Calculated properties

Compound, Theory, Remark, Thermochemical threshold at 0 K [eV]
ion-pair production in the gas phase (e + PO(OH) → PO⁺ + OH⁻ + e), B2GP-PLYP-D3(BJ)//ωB97X-D3(BJ), not checked against measurements, 11.30